Calculations on LaNiRu (space group Imma) with r2SCAN yield a density of 9.42 g/cm³, an energy above competing phases of -10 meV/atom, a cohesive energy of 5.20 eV/atom and a states at Fermi level of 0.69 per eV per atom.